Simulation summary

r²SCAN on r²SCAN+rVV10 geometries predicts that a free-standing (100) film of 6 cation layers cut from monoclinic (P21/c) HfO2 (with 1 × (O replaced by NH) on each face per 27 Å² cell) (remark: not checked against measurements) has a surface energy (mean of both faces, relative to the crystal and free NH3 and H2O at 0 K) of 2.64 J/m2, an energy relative to the bulk monoclinic (P21/c) phase and free NH3 and H2O at 0 K of 747.7 meV per cation and an energy change from the bare film (per O replaced by NH, taking up NH3 and giving off H2O, negative if favorable) of 1.150 eV.

r²SCAN+rVV10//rev-vdW-DF2 gives the elementary step Rh(CH<sub>2</sub>CHCH<sub>2</sub>)(CO)<sub>2</sub>* → Rh(CH<sub>2</sub>CCH<sub>2</sub>)(CO)<sub>2</sub>* + H* on the Si-terminated (011) surface of MnP-type RhSi (axes b < a < c) (remark: this method puts whole depositions too far uphill) a reaction energy (each species adsorbed separately) of -0.19 eV.

PBE0-D3(BJ)//ωB97X-D3(BJ) predicts that gaseous InCl2(OMe) (name: dichloro(methoxo)indium) (remark: not checked against measurements) has a vertical ionization energy of 10.21 eV, an adiabatic ionization energy of 9.37 eV, a vertical electron affinity of 0.90 eV, an adiabatic electron affinity of 2.13 eV and an anion vertical detachment energy of 3.30 eV.

r²SCAN with HSE06 band edges predicts that carbon at an interstitial site in ordered Ge<sub>0.25</sub>Si<sub>0.75</sub> in P-4m2 (alloy with ordered site occupancies) (remark: a lower state may be missing; such peaks were too low in GaN; this method missed its lab check on levels) has an emission peak if radiative (electron capture at charge +1) of 0.58 eV.

r²SCAN+rVV10//rev-vdW-DF2 gives the elementary step MoO(NH<sub>3</sub>)Cl* → MoOCl* + NH<sub>3</sub>* on the Mo/N termination of β-Mo<sub>2</sub>N(001) (remark: the same calculation in rev-vdW-DF2 missed its lab check) an activation barrier from the adsorbed reactant of 0.62 eV.

HSE predicts that interstitial W in diamond cubic Si in Fd-3m (charge +1, spin 1/2, about C3v symmetry, nucleus: Si with 4 Si at 2.34 to 2.35 Å, 4.84 Å from the atom with the most spin) (remark: sensitive to the k-mesh; rough, as it's sensitive to the k-mesh; the isotropic part lacks core polarization) has an isotropic ²⁹Si hyperfine coupling a of -46.5 MHz and an axial ²⁹Si hyperfine coupling b (A∥ = a + 2b) of -8.56 MHz.

HSE06 ΔSCF on r²SCAN+rVV10 geometries gives a surface Al atom (bonded to 3 O, and to C of the adsorbate; 0.4 Å above the adsorbate-free surface's top heavy atom) beside reacted GaEt3 (split into C4H10Ga (on Al and O) and C2H5 (on Al)) on clean α-Al<sub>2</sub>O<sub>3</sub>(0001) (surface concentration Γ = 0.73 nm⁻²) (remark: its lab check passed, but had no case like this; other products may be lower) a core-level Al 2p3/2 binding-energy shift (relative to the substrate's own line) of -0.02 eV.

HSE06 on r²SCAN+rVV10 geometries predicts that 2H-phase MoSe<sub>2</sub> (P63/mmc) with 12.5% substitution of V for Mo (dopant density 2.0×10²¹ cm⁻³) (layered bulk, periodic dopants (q = 0), undoped r2SCAN+rVV10 cell, w/o SOC) (remark: not checked against measurements; its carriers are neither clearly free nor bound; the valence band edge is ill-defined) has a calculated mean energy of the minority-spin impurity band in the gap (above the valence band edge) of 0.18 eV, a calculated bottom of the minority-spin impurity band in the gap (above the valence band edge) of 0.09 eV, a calculated top of the minority-spin impurity band in the gap (above the valence band edge) of 0.54 eV, a filling of the minority-spin impurity band in the gap of 2 %, a share on V of the minority-spin impurity band in the gap of 17 % and a share on V's neighbors of the minority-spin impurity band in the gap of 14 %.

r²SCAN predicts that an O atom (bonded to 2 Ga and 1 Zn; 2.83 Å from the defect) at interstitial H (charge -1; as H on metal; nearest metals In at 1.8 Å, Ga at 2.8 Å, In at 3.1 Å, In at 3.1 Å and Zn at 3.2 Å) in underdense amorphous InGaZnO<sub>4</sub> of density 4.75 g/cm³ (remark: not checked against measurements; a learned potential made the glass; usually not the lowest form at this charge; without the cell's charged background, about 0.2 eV higher per unit of positive charge; with the core hole its sign may differ) has an initial-state O 1s binding-energy shift (relative to its element's mean in the defect-free film) of 0.02 eV and an initial-state O 1s binding-energy shift (relative to the same atom without the defect) of -0.15 eV.

r²SCAN gives F-43m InAs with [Si_In] = 1.1×10²¹ cm⁻³ (6.25% of In sites) (neutral dopants in a periodic supercell, lattice constants fixed at the undoped r2SCAN+rVV10 values, without SOC) (remark: not checked against measurements; the sampled k-points may miss some valleys) a Fermi level above the conduction band edge of 1.421 eV.

ωB97M-V/SMD//B3LYP-D4 predicts that the acid-hydrolytic rupture of the Si–N linkage of Si(OH)<sub>2</sub>F-NHSiH<sub>3</sub> (a molecular model of silicon nitride) by H<sub>3</sub>O⁺ in aqueous media (1 M etchant, 3 more waters treated explicitly, associative channel) (remark: this method missed its lab check) has an electronic energy of the reactant complex relative to the separated reactants of -32.7 kJ/mol, an electronic energy of the first transition state relative to the separated reactants (Si-O forms) of -29.7 kJ/mol, an electronic energy of the first intermediate relative to the separated reactants (adduct) of -60.9 kJ/mol, an electronic energy of the second transition state relative to the separated reactants (H transfer) of -50.8 kJ/mol, an electronic energy of the second intermediate relative to the separated reactants (adduct) of -66.5 kJ/mol and an electronic energy of the third transition state relative to the separated reactants (Si-N breaks) of -39.8 kJ/mol.

PBEsol + non-self-consistent spin-orbit coupling on rescaled r²SCAN geometries predicts that an unsupported Ø 0.82 nm nanowire with [110] axial orientation, made of WSi<sub>2</sub> in I4/mmm (longitudinal transport at 300 K, one 18-atom W<sub>6</sub>Si<sub>12</sub> unit per period) (remark: not checked against measurements; partly reconstructed from the ideal cut) has a ballistic conductance (Fermi level shifted by -0.2 eV) of 3.50 G₀, a ballistic conductance (Fermi level shifted by -0.1 eV) of 2.17 G₀, a ballistic conductance (Fermi level shifted by +0.1 eV) of 3.24 G₀ and a ballistic conductance (Fermi level shifted by +0.2 eV) of 4.41 G₀.

r²SCAN on r²SCAN+rVV10 geometries predicts that a surface Si atom (bonded to 4 Ni and Si, and to C of the adsorbate; 0.2 Å above the adsorbate-free surface's top heavy atom) beside reacted Pt(MeCp)Me3 (split into C8H13Pt (on Si) and CH3 (on Si)) on pristine NiSi(010) in the Pnma setting with b as the smallest lattice parameter (surface concentration Γ = 0.89 nm⁻²) (remark: the thin slab distorts; the surface is metastable, as it has a lower form; other products may be lower) has a Bader charge of Si (ground state) of 0.94 e and a Bader charge of Si (with the core hole, counting its charge) of -0.01 e.

transition-state theory with Eckart tunneling on PBE0-D3(BJ)//ωB97X-D3(BJ) predicts that the gas-phase reaction Si(CH3)2(N(CH3)2)2 + cyclo[CH2SiH2CH2SiH2] → Si(CH3)2(N(CH3)2)(CH2SiH2CH2SiH2N(CH3)2) (second reactant: a molecular model of a carbosilane ring of two Si; surface modeled: a low-k organosilicate) (remark: not checked against measurements) has a log10 of the rate constant in cm³ molecule⁻¹ s⁻¹ (100 °C, high-pressure limit) of -38.9, a log10 of the rate constant in cm³ molecule⁻¹ s⁻¹ (200 °C, high-pressure limit) of -34.3, a log10 of the rate constant in cm³ molecule⁻¹ s⁻¹ (300 °C, high-pressure limit) of -31.2 and a log10 of the rate constant in cm³ molecule⁻¹ s⁻¹ (400 °C, high-pressure limit) of -29.1.

r²SCAN-D4//ωB97X-D3(BJ) predicts that the exchange reaction GaF<sub>3</sub>(g) + Zn(C<sub>2</sub>H<sub>5</sub>)<sub>2</sub>(g) → Ga(C<sub>2</sub>H<sub>5</sub>)F<sub>2</sub>(g) + Zn(C<sub>2</sub>H<sub>5</sub>)F(g) (remark: not checked against measurements) has a reaction enthalpy at 298 K of -60.6 kJ/mol.

r²SCAN gives an O atom (bonded to 2 In and 1 Zn; 3.51 Å from the defect) at an O vacancy (charge +2; the missing O was bonded to 4 In; nearest metals In at 2.4 Å, In at 2.4 Å, In at 2.5 Å, In at 2.7 Å and Zn at 3.0 Å) in In-Zn-O in the amorphous phase (In:Zn at. ratio 1:2) (remark: not checked against measurements; a learned potential made the glass; the structure isn't a minimum in HSE06; without the cell's charged background, about 0.2 eV higher per unit of positive charge; with the core hole its sign may differ) an initial-state O 1s binding-energy shift (relative to its element's mean in the defect-free film) of -0.34 eV and an initial-state O 1s binding-energy shift (relative to the same atom without the defect) of 0.12 eV.